Calculations on amorphous Ge16.7Si16.7O66.7 with DFT (r2SCAN) (remark: a learned potential made the glass) yield a static dielectric constant of 4.595.

With DFT (r2SCAN), we obtain for amorphous Al28.2Si8.5Ba1.9O61.3 (remark: a learned potential made the glass) a static dielectric constant of 7.807.

With DFT (r2SCAN), we obtain for amorphous Zr58Ta42 oxide (remark: a learned potential made the glass) a static dielectric constant of 21.118.

With DFT (r2SCAN), we obtain for amorphous Al21.4Si10.3Hf7.9O43.4N16.9 (remark: a learned potential made the glass) a static dielectric constant of 10.479.

Calculations on amorphous Hf18Si9La7.6O65.4 with DFT (r2SCAN) (remark: a learned potential made the glass) yield a static dielectric constant of 15.962.

Calculations on amorphous La56Y44 oxynitride with 26% N with DFT (r2SCAN) (remark: a learned potential made the glass) yield a static dielectric constant of 23.964.

With DFT (r2SCAN), we obtain for amorphous La13.7W9.3Nb8.1O68.8 (remark: a learned potential made the glass) a static dielectric constant of 17.234.

With DFT (r2SCAN), we obtain for amorphous Al26.5Sr16.9O56.6 (remark: a learned potential made the glass) a static dielectric constant of 10.258.